Simulation summary

Formula; Space group; Theory; Result
cesium hypophosphite (CsH₂PO₂); Pnma; DFT (r2SCAN); ΔHf -1.44 eV atom⁻¹
YNiSb; F-43m; Meep, on r²SCAN with the gap of HSE06; "contrast of the reticle's dense line/space pattern 92.7 %; mask's best-focus shift between two pitches 8.2 nm"